{"formula": "rhombohedral Sb2Te3(0001)/tetragonal ZnP2(001) heterojunction", "xc": "r2SCAN+rVV10 with HSE06 band edges", "valence band offset of Sb2Te3 with respect to ZnP2 [eV]": 0.462, "conduction band offset of Sb2Te3 with respect to ZnP2 [eV]": -1.45}
{"formula": "Fm-3m CaF2(110) on Fddd Sc2Se3(001)", "xc": "r2SCAN+rVV10 with HSE06 band edges", "valence band offset of CaF2 with respect to Sc2Se3 [eV]": -5.19, "conduction band offset of CaF2 with respect to Sc2Se3 [eV]": 3.05}
{"formula": "Ama2 Sr2GeSe4(100) on Fm-3m MnS(100)", "xc": "r2SCAN+rVV10 with HSE06 band edges", "valence band offset of Sr2GeSe4 with respect to MnS [eV]": -0.576, "conduction band offset of Sr2GeSe4 with respect to MnS [eV]": -0.763}
{"formula": "tetragonal KAlF4(001)/tetragonal TeO2(100) heterojunction", "xc": "r2SCAN+rVV10 with HSE06 band edges", "valence band offset of KAlF4 with respect to TeO2 [eV]": -2.43, "conduction band offset of KAlF4 with respect to TeO2 [eV]": 3.15}